Calculated properties

zincblende SZn, Mg hopping between interstitial positions, path: the lowest for long-range travel, charge +2 | r2SCAN meta-GGA (remark: a rival form or path lies close; not checked against measurements) | migration volume ΔVm = ∂Em/∂P: 2.7 Å3 | slope of migration energy vs. tensile biaxial strain in the (001) plane: -11 meV/% | minimum strain derivative of the migration barrier over orientations, uniaxial stress along [110] (tensile strain positive): -22 meV/% | upper limit over orientations of the slope of hopping barrier versus tensile strain, uniaxial loading along [110]: 12 meV/%
cubic O3Y2 [Ia-3], migration of the S(O)–V(O) pair, path: the lowest for long-range travel, charge +2 | HSE06 hybrid DFT (remark: a rival form or path lies close; not checked against measurements) | migration volume ΔVm = ∂Em/∂P: 3.0 Å3 | lowest slope of migration energy vs. tensile biaxial strain in the (001) plane among hop orientations: -109 meV/% | rate of change of the diffusion barrier with equibiaxial tensile strain in the (001) plane, highest value over orientations: 63 meV/% | minimum strain derivative of the migration barrier over orientations, uniaxial stress along [110] (tensile strain positive): -108 meV/% | upper limit over orientations of the slope of hopping barrier versus tensile strain, uniaxial loading along [110]: 106 meV/%
zircon-type O4SiZr, Ge hopping between interstitial positions, path: the lowest for long-range travel along one line, charge +4 | HSE06 hybrid DFT (remark: depends on the cell's size; a rival form or path lies close; not checked against measurements) | migration volume ΔVm = ∂Em/∂P: -2.9 Å3 | slope of migration energy vs. tensile biaxial strain in the (001) plane: 1 meV/% | minimum strain derivative of the migration barrier over orientations, uniaxial stress along [100] (tensile strain positive): -79 meV/% | upper limit over orientations of the slope of hopping barrier versus tensile strain, uniaxial loading along [100]: 80 meV/%
α-quartz GeO2 [P3121], migration of the C(O)–V(O) pair, path: the lowest for long-range travel, charge 0 | r2SCAN meta-GGA (remark: a rival form or path lies close; not checked against measurements) | migration volume ΔVm = ∂Em/∂P: 8.9 Å3